HSE06 on r²SCAN geometries run on a-In–Ga–Zn–O with cation ratio In:Ga:Zn = 2:1:3, Zn atom (neighbours O at 1.95, 1.98, 2.01 and 2.06 Å; H at 1.88 Å; nearest metal Zn at 2.87 Å; 1.88 Å from the defect) at interstitial H (charge 0; as H on metal; nearest metals Zn at 1.8 Å, Zn at 1.9 Å, Zn at 2.6 Å, Ga at 2.6 Å and Zn at 3.0 Å) (remark: a learned potential made the glass; the structure isn't a minimum in HSE06; the isotropic part lacks core polarization; this form is never the stable one in HSE06) finished: ⁶⁷Zn isotropic hf coupling = -34.6 MHz, principal value of A(⁶⁷Zn) with the smallest magnitude = -23.1 MHz, intermediate-magnitude ⁶⁷Zn A-tensor principal component = -37.4 MHz, principal ⁶⁷Zn hyperfine coupling constant of largest magnitude = -43.2 MHz
HSE06 on r²SCAN geometries run on amorphous InGaZnO4 of low density (4.75 g/cm³), Zn atom (neighbours O at 1.91, 1.92 and 2.08 Å; nearest metal Ga at 2.82 Å; 1.88 Å from the defect) at an O vacancy (charge +1; the missing O was bonded to 1 In, 1 Ga and 1 Zn; nearest metals In at 1.7 Å, Zn at 1.9 Å, Ga at 2.7 Å, Zn at 2.9 Å and Zn at 3.6 Å) (remark: not checked against measurements; a learned potential made the glass; the isotropic part lacks core polarization; this form is never the stable one in HSE06) finished: ⁶⁷Zn isotropic hf coupling = 220 MHz, principal value of A(⁶⁷Zn) with the smallest magnitude = 210 MHz, intermediate-magnitude ⁶⁷Zn A-tensor principal component = 212 MHz, principal ⁶⁷Zn hyperfine coupling constant of largest magnitude = 239 MHz